Calculated properties

Task: estimate the r2SCAN+rVV10 result for a (0001) slab of B6N6PbSb2Te (P3).
Answer: γ_surf 0.14 J/m2

Q: What does r2SCAN give for BeRaS4Si (I222)?
A: The compression modulus is 36 GPa.

Q: What does r2SCAN give for AlCaN8Zr6 (R3m)?
A: The compression modulus is 227 GPa.

Task: estimate the r2SCAN+rVV10 result for LiMgP7 (P213).
Answer: volume 19.5 A^3/atom

Task: estimate the Meep, on r2SCAN with the gap of HSE06 result for Bi2CrFeO6 (R3).
Answer: wire-grid PER at 248 nm 14.8 dB and TM transmittance of the wire-grid polarizer at 248 nm 55 %

Task: estimate the r2SCAN+rVV10 result for As2S2Se (Pmn21).
Answer: volume 26.8 A^3/atom

Q: What does r2SCAN give for Sb2Se2SrTe8 (C2221)?
A: The modulus of rigidity (G) is 10 GPa and the elastic modulus (E) is 24 GPa.

Q: What does r2SCAN give for Ag5CTi2 (P-3m1)?
A: The E_form is -0.26 eV per atom.

Q: What does r2SCAN+rVV10 give for 2H-MoSe2?
A: The mass density is 6.81 g/cm³, the signed distance to the hull of all other phases (positive above) is -236 meV/atom and the atomization energy per atom is 4.56 eV per atom.
Experiment gives it a density of 6.9806 g/cm³ (hexagonal, single crystal) and a cohesive energy of 4.55 eV per atom (heats of formation).

Q: What does r2SCAN+D4 give for Ga2PtTe7V2 (P63/mmc)?
A: The net spin moment is 0.00 μB/atom.

Q: What does Ziman's formula (on r2SCAN's electron-phonon coupling, with PBEsol's spin-orbit correction) give for Pt4Si3Zn (Pm) (spin-orbit: if heavy)?
A: The temperature coefficient of the phonon-limited resistivity at room temperature (r2SCAN, with any spin-orbit correction) is 0.354 % per K.

Q: What does r2SCAN give for AlGe2K3Na2S8 (P-1)?
A: The compression modulus is 15 GPa.

Task: estimate the Boltzmann equation in r2SCAN+rVV10 result for Cs2ZnSnTe4 (C2/c) (temperature: 300).
Answer: average κ_L at room temperature (BTE, r2SCAN) 0.27 W m⁻¹ K⁻¹, lattice thermal conductivity along the least conductive direction at room temperature (BTE, r2SCAN) 0.20 W m⁻¹ K⁻¹, κ_L,max/κ_L,min at room temperature (r2SCAN, BTE) 1.58, mode-averaged phonon linewidth normalized by frequency at room temperature in r2SCAN with van der Waals corrections 7.1 % and off-diagonal share of the phonon thermal conductivity at room temperature (r2SCAN including dispersion interactions) 48 %

Task: estimate the r2SCAN with the gap of HSE06, with independent particles result for BiNbO4 (P-1).
Answer: maximum principal index of refraction at λ = 450 nm 2.55

Q: What does r2SCAN give for B8Sc3Ti (Cmmm)?
A: The compression modulus is 197 GPa.

Task: estimate the phonons alone in r2SCAN, at 300 K result for Au2SnY2 (P42/mnm).
Answer: electronic mean free path ℓ at room temperature calculated with r²SCAN 8.1 nm